Calculated properties

formula & space group & system & theory & remark & result \\
\hline
cobalt disilicide & Fm$\bar{3}$m & fluorite-type structure, in tension along [111], other stresses relaxed & r2SCAN & the structure may change to another form before the highest stress & lateral strain ε$_{lat}$ normal to the plane containing the load axis and [1$\bar{1}$0] at 22.5% longitudinal tensile strain -5.0 % \\
layered hexagonal phase of AlN with a dysprosium cation fraction of 33.3%, constrained to stay flat & - & stress-free, one quasi-random Al32Dy16N48 cell & r2SCAN+rVV10 & - & unit-cell volume per cation site 24.56 Å³; c/a axial ratio 1.302 \\